First-principles data

compound	case	theory	remark	result
a free-standing (-101) film of 3 cation layers cut from monoclinic (P21/c) Hf0.5Zr0.5O2	Hf and Zr in alternate planes, bare	r²SCAN+rVV10	not checked against measurements; the film left that phase as it relaxed, and what it became depends on the search	spacing between cation layers 1 and 2 (counted from the surface, mean of both faces) 1.675 Å
freestanding ZrO$_2$ membrane with ($\bar{1}$11) faces and 3 cation layers, derived from the monoclinic P21/c polymorph	H$_2$O uptake: 4 per 44 Å² per face	r²SCAN+rVV10	not checked against measurements; some molecules are loosely bound and turn easily; sensitive to the arrangement of H	spacing between cation layers 1 and 2 (counted from the face with the higher vacuum level) 3.157 Å; spacing between cation layers 2 and 3 (counted from the face with the higher vacuum level) 3.155 Å
freestanding HfO$_2$ membrane with ($\bar{1}$11) faces and 2 cation layers, derived from the monoclinic P21/c polymorph	clean surface	r²SCAN+rVV10	not checked against measurements	spacing between cation layers 1 and 2 (counted from the surface, mean of both faces) 3.161 Å
unsupported (001) slab of rutile TiO$_2$ (space group P42/mnm) containing 16 cation layers	clean surface	r²SCAN+rVV10	not checked against measurements	spacing between cation layers 1 and 2 (counted from the surface, mean of both faces) 0.835 Å; spacing between cation layers 2 and 3 (counted from the surface, mean of both faces) 2.026 Å; spacing between cation layers 3 and 4 (counted from the surface, mean of both faces) 1.101 Å; spacing between cation layers 4 and 5 (counted from the surface, mean of both faces) 1.806 Å; spacing between cation layers 5 and 6 (counted from the surface, mean of both faces) 1.215 Å; spacing between cation layers 6 and 7 (counted from the surface, mean of both faces) 1.719 Å